Calculated properties

Formula & Symmetry & Theory & Result \\
\hline
tetragonal CaNi2Sb2 & I4/mmm, No. 139 & r²SCAN & N(E_F) including spin-orbit coupling 0.45 per eV per atom \\
monoclinic SrCa2IrO6 & P21/c, No. 14 & HSE & theoretical E_g^dir 2.21 eV \\